compound  symmetry  functional  colour parameter L*  CIE a*  CIE 1976 b* coordinate  chroma C*
tetragonal GaIrHfSc  P4mm  r²SCAN  77  2  2  3
cubic ZnAuPtTi  F-43m  r²SCAN  74  -7  9  12
monoclinic GaPd3Sb  P2_1/m  r²SCAN  80  1  5  5
orthorhombic Sn3CuLa  Cmmm  r²SCAN  80  -1  3  3